Calculated properties

MgAg5Ga2 (space group I4/mmm); r2SCAN; plasma energy 7.84 eV; rms band velocity at the Fermi level 11.8 ×10⁵ m/s; ρ0 × λ 9.70 ×10⁻¹⁶ Ω m²; minimum plasma frequency 7.61 eV; maximum plasma energy ħω_p 8.28 eV; electrical resistivity times electron mean free path (ρ·λ) for transport along the best axis 8.90 ×10⁻¹⁶ Ω m²
SrMg3Si3 (space group Cmcm); r2SCAN; plasma energy 2.45 eV; rms band velocity at the Fermi level 5.85 ×10⁵ m/s; ρ0 × λ 56.0 ×10⁻¹⁶ Ω m²; minimum plasma frequency 0.78 eV; maximum plasma energy ħω_p 3.18 eV; electrical resistivity times electron mean free path (ρ·λ) for transport along the best axis 38.8 ×10⁻¹⁶ Ω m²
CuPt4Se8 (space group F-43m); r2SCAN; plasma energy 2.65 eV; rms band velocity at the Fermi level 3.85 ×10⁵ m/s; ρ0 × λ 27.6 ×10⁻¹⁶ Ω m²
Ca2ZnN (space group Cmcm); r2SCAN; plasma energy 3.21 eV; rms band velocity at the Fermi level 4.88 ×10⁵ m/s; ρ0 × λ 26.4 ×10⁻¹⁶ Ω m²; minimum plasma frequency 0.58 eV; maximum plasma energy ħω_p 4.26 eV; electrical resistivity times electron mean free path (ρ·λ) for transport along the best axis 17.8 ×10⁻¹⁶ Ω m²